Calculated properties

NdPdAs (P63/mmc) was studied in r²SCAN, where its resistivity at 300 K (a) equals 68 μΩ cm and its resistivity at 300 K (c) equals 250 μΩ cm.
Within r²SCAN, Rh3Te8 (R-3) is found to have a resistivity at 300 K (a) of 44 μΩ cm and a resistivity at 300 K (c) of 180 μΩ cm.
Within r²SCAN, LaIrGe3 (I4mm) is found to have a resistivity at 300 K (a) of 29 μΩ cm and a resistivity at 300 K (c) of 21 μΩ cm.
YPtIn (P-62m, hexagonal) was studied in r²SCAN, where its resistivity at 300 K (a) equals 70 μΩ cm and its resistivity at 300 K (c) equals 25 μΩ cm.